Simulation summary

crystal & space group & theory & shortest distance from Ti to its first shell of neighbours [Å] & longest distance from Ti to its first shell of neighbours [Å] \\
\hline
calcium titanium chloride (CaTiCl$_{5}$) & C2/c, No. 15 & DFT-PBEsol & 2.338 & 2.428 \\